SnB2TiO6 (R-3), +1.6% biaxial strain in the (11-20) plane, other dimensions held
functional: MACE-MPA-0 (machine-learned potential)
strain energy per atom: 4.536 meV per atom
mean biaxial stress (tension positive): 3.803 GPa

CaMgZnAl (F-43m), at 4.5 GPa
functional: DFT-r2SCAN
V/N: 19.4 Å³/atom

AgZn2AlSe2S2 (Fmm2)
functional: DFT-r2SCAN
static dielectric constant κ: 8.8

Ca2SnGeS4 (P2/m)
functional: DFT (LDA)
remark: doubtful: it includes the strain energy of another functional's geometry
E_form: -1.31 eV atom⁻¹

Sc3Zn2Ga (P-3m1), -1.6% biaxial strain in the (0001) plane
functional: DFT-HSE06
density of states N(E) averaged over approximately EF ± 0.2 eV: 0.493 states/eV per atom
strain energy per atom: 6.323 meV per atom
mean biaxial stress (tension positive): -3.614 GPa

ScTaN2O (Ima2)
functional: WC
calculated VBM–CBM gap: 0.96 eV

Ca6PdSb2Au3 (Immm)
functional: AM05
density of states N(E) averaged over approximately EF ± 0.4 eV: 0.311 states/eV per atom

KCa2TaO5 (Immm)
functional: r²SCAN+D3(BJ)-ATM
V/N: 14.2 Å³/atom

RuPd2PtGe2 (P-4m2)
functional: SevenNet-l3i5 (machine-learned potential)
maximum phonon frequency at Γ (simulation cell): 277.9 cm-1

HgCd3Se2Te2 (Cmm2)
functional: TASK
hole conductivity effective mass (directional harmonic mean): 0.247 m0

CdZn3S4 (Amm2), -0.8% biaxial strain in the (001) plane
functional: DFT-r2SCAN
V/N: 20.8 Å³/atom

ordered PdGe0.4Si0.6 (P4/mmm)
functional: DFT-PBEsol
density of states N(E) averaged over approximately EF ± 0.2 eV: 0.433 states/eV per atom